First-principles data

- Mo3 W4 (space group Fmm2), -1% strain applied along the [010] axis: EAM (force field) V/N 15.7 Å^3/atom
- Al2 La1 Lu1 O6 (space group R32), (0001) plane strained biaxially by +1%: PBE lattice constant a 5.391 Å, unit-cell parameter c 12.89 Å, mass per unit volume 7.119 g/cm^3, ⟨dNN⟩ 2.003 Å, d_min(Al–first shell) 1.911 Å, longest Al bond length in the first coordination shell 1.951 Å
- Zr2WMoS8 (space group Pm), +2% biaxial strain in the (001) plane: PBE+D3(BJ) average DOS within approximately ±0.4 eV of the Fermi level 0.569 states/eV per atom, energy difference ΔE with respect to the unstrained lattice 9.564 meV atom⁻¹, average in-plane stress (σxx + σyy)/2 (tensile > 0) 4.047 GPa
- Ge1 Hf1 O8 Zr2 (space group P-4m2), under 10 GPa: PBE mh* (harmonic average over directions) 1.321 m_e